Within HISS, O-site S (SO) in ordered Hf0.5Zr0.5O2 [Pc] (on the O site with 2 Hf + 2 Zr neighbours at a mean 2.19 Å, net spin 0 μB at charge +6 and 1 μB at charge +5) (remark: it has rearranged away from the named sites; one charge is never the lowest (negative U); an unsure charge correction; a lower structure may be missing; the host also self-traps holes; such barriers missed their lab check, and real ones can be far lower) is found to have a classical hole capture barrier at charge +5 from the configuration coordinate diagram of 0.10 eV and a Marcus activation energy for hole capture by the defect in charge state +5 of 0.22 eV.

Within HSE06 hybrid DFT, Te-site Ge (GeTe) in Bi3SbTe6 [R-3m] (an ordered alloy, on the 6c site with 3 Bi neighbours at a mean 3.07 Å) (remark: a charge may not be stable; spin-orbit coupling matters here, and is left out; this method missed its lab check) is found to have a transition level ε(+4/-2) measured from the VBM of 0.22 eV and a transition level ε(+4/-2) measured down from the CBM of 0.50 eV.

Within PBEsol on HSE06 geometries, H in an interstitial position neighboring O-site Cl (H(i)–Cl(O)) in monoclinic ZrO2 [P21/c] (charge +1, spin 1/2, on the O site with 3 Zr at a mean 2.09 Å, about C1 symmetry, nucleus: O with 4 Zr at 2.15 to 2.25 Å, 2.17 Å from the atom with the most spin) (remark: this charge is never the stable one) is found to have a ¹⁷O isotropic hyperfine coupling constant of 1.34 MHz, a ¹⁷O anisotropic HFCC A_aniso (A∥ = A_iso + 2A_aniso) of -2.62 MHz, a ¹⁷O C_Q of -1.04 MHz and a spin-up minus spin-down electron count in the atom's Voronoi cell of 0.034 electrons.

an SnS-type monolayer of SiGeS2 (Si and S above, Ge and S below) (relaxed from a polar start) was studied in r²SCAN+rVV10 (remark: not checked against measurements; the polarization's branch is taken from another method; another form is lower than the polar one), where its 2D polarization (in-plane) equals 604 pC/m and its effective charge per metal atom averaged over the polar displacement equals 3.9 e.

the reaction Ir(EtCp)(cod)* → Ir(cyclo[C(CHCH3)CHCHCHCH])(cod)* + H* on Ir(211) precovered with 1.1 (EtCp) per nm² (1.82 nm² cell, cod: 1,5-cyclooctadiene) was studied in rev-vdW-DF2 (remark: the layer rearranges into a higher form than its reference, and a lower one may exist; the search may have missed a lower arrangement of the layer), where its C-H separation at the saddle point for the dissociating bond equals 1.47 angstrom, its ν‡ (magnitude of the imaginary frequency, fixed slab) equals 636 cm-1, its net adsorbate charge at the transition state from Bader analysis equals -0.28 e and its zero-point energy correction to the forward activation energy equals -0.13 eV.

Within harmonic transition-state theory on optB88-vdW//rev-vdW-DF2, CH3OH* → CH3O* + H* on Ru(10-15) already carrying 5.9 × 10¹⁴ C2H5/cm² (1.35 nm² cell) (remark: the same calculation in rev-vdW-DF2 missed its lab check on clean surfaces' barriers; the layer rearranges into a higher form than its reference, and a lower one may exist; the layer rearranges into a lower form than its reference; the layer has a lower arrangement that the search missed; the search may have missed a lower arrangement of the layer) is found to have a 300 °C reverse rate constant per site at unit coverages, log10(k/s⁻¹) of 5.3.

F migration by the interstitial mechanism in Zr [P63/mmc] (in the fastest direction, nearly isotropic, under 1 bar each of HF and H2, as if the solution stayed dilute and no compound formed) was studied in r²SCAN+rVV10 + harmonic transition-state theory on rescaled r²SCAN geometries and vibrations (remark: not checked against measurements; beyond the dilute limit, so only a formal value), where its common logarithm of the permeability coefficient in atoms per metre per second at 100 °C equals 20.5, its common logarithm of the permeability coefficient in atoms per metre per second at 400 °C equals 19.3 and its common logarithm of the permeability coefficient in atoms per metre per second at 800 °C equals 18.9.

A Hf atom (bonded to 6 O at 2.11 to 2.23 Å and 1 F at 2.11 Å; bonded to the added F; 5.2 Å into the amorphous HfO2 from the interface) at an O vacancy with added F (charge +1; 5.5 Å into the amorphous HfO2 from the interface) in a stack of amorphous HfO2/amorphous In2O3 heterostructure was studied in PBEsol ΔSCF on HSE06 geometries (remark: atoms' shifts narrowly missed their lab check; one small model of the interface; the frozen core made Hf's shifts 21% too large in test molecules), where its Hf 4f CLS vs. mean BE inside defect-free a-HfO2 equals 0.67 eV, its ΔE_init(Hf 4f) relative to the mean binding energy inside defect-free a-HfO2 equals 0.70 eV and its final-state contribution to the Hf 4f core-level shift relative to the mean line inside defect-free amorphous HfO2 equals -0.03 eV.

A C atom (bonded to 2 H, N and C; C-N 1.47 Å, C-C 1.52 Å; one of 2 alike) of intact adsorbed SiH2(NEt2)2 on clean (010) face of orthorhombic NiSi (Pnma, shortest axis b) (coverage 0.44 per nm²) was studied in PBEsol ΔSCF on r²SCAN+rVV10 geometries (remark: its lab check passed, but had no case like this; the thin slab distorts; the surface is metastable, as it has a lower form; a charge-transfer final state, so the main line may lie higher), where its binding energy of the C 1s photoemission line (zero at the Fermi level, calibrated using one measured line) equals 286.17 eV.

Zn_4 on Si(100)-(2×1) fully terminated by H at one H per dimer atom (unreacted with the surface) was studied in rev-vdW-DF2 (remark: the same calculation in r2SCAN+rVV10 missed its lab check), where its energy change on going from the flat-lying to the heaped or upright form equals -0.22 eV.

the gas-phase dissociative electron attachment e⁻ + C2F5CH=CH2 → CH2CHCF2⁻ + CF3 (parent molecule: 3,3,4,4,4-pentafluoro-1-butene) was studied in CCSD(T)//ωB97X-D3(BJ) (remark: not checked against measurements), where its E_th (thermochemical, 0 K) equals 2.98 eV.

Within RPBE//rev-vdW-DF2, SiHCl3* dissociation to SiHCl2* + Cl* on the (111) face of Si-terminated CoSi2 carrying 6.3 CH2CHCH2 per nm² (1.12 nm² cell) (remark: the surface itself rearranges; the search may have missed a lower arrangement of the layer; the barrier may be too low, as DFT didn't follow the whole path; the reactant is unbound in this method, so this means little) is found to have a forward barrier E_a,fwd, referenced to the adsorbed reactant of 4.50 eV.

The reaction O-InMe(dmp)* + H2O → O-In(OH)(dmp)* + CH4 (co-reactant's ligand exchange; following O-H* + InMe2(dmp) → O-InMe(dmp)* + CH4; the grafted In is bonded to two OH of the surface; dmp = 3-dimethylaminopropyl) on hydroxylated rutile SnO2(110) (4.7 terminal OH nm⁻², 4.7 bridging OH nm⁻²) (1.29 nm² cell) was studied in HSE06-D3(BJ)//r²SCAN+rVV10 (remark: not checked against measurements; sensitive to the slab's thickness), where its adsorption energy of the reactant before it reacts (negative values mean binding) equals -0.71 eV, its overall reaction energy, from separated reactants to separated products equals -0.84 eV, its energy of the adsorbed products relative to the separated reactants, before desorption equals -1.07 eV and its energy of desorption of the gaseous product equals 0.23 eV.

Within DFT-LDA, layered hexagonal (held flat) GaN with Zn on 25% of the cation sites and Sn on 25% of the cation sites (stress-free, one quasi-random Ga24Zn12Sn12N48 cell) (remark: not checked against measurements) is found to have a ΔE vs. wurtzite (B4) of 349.0 meV per formula unit.

Within PBE0-D3(BJ) on r²SCAN+rVV10 geometries, the reaction Se-Se + H2 → Se-H + H-Se of one molecule with one Se-Se bond in a-As2Se3 (at one 2.37 Å bond picked for a low transition state, with the attacked Se bonded to 1 Se and 1 As, and the leaving Se to 1 Se and 1 As at an angle of 86° to the bond) (remark: a learned potential made the glass) is found to have a theoretical zone-centre energy gap of the cell prior to the molecule's arrival of 2.40 eV, a theoretical band gap E_g of the simulation cell (Γ point, pre-reactive complex) of 2.39 eV, a theoretical supercell bandgap at the Γ point in the transition state of 2.42 eV and a theoretical supercell band gap at Γ in the product state of 2.41 eV.

Within DD-PBE0 on HSE06 geometries, the N vacancy neighboring B-site C (VN–CB) in c-BN (charge +1, spin 1/2, about C3v symmetry, nucleus: B with 4 N at 1.55 to 1.59 Å, 2.54 Å from the atom with the most spin, mean of 6 alike) is found to have a ¹¹B isotropic HFCC of 1.50 MHz, a dipolar hyperfine coupling T of ¹¹B (A∥ = a_iso + 2T) of 1.07 MHz, a ¹¹B quadrupolar coupling constant C_Q of 0.45 MHz and a spin-up minus spin-down electron count in the atom's Voronoi cell of 0.002 electrons.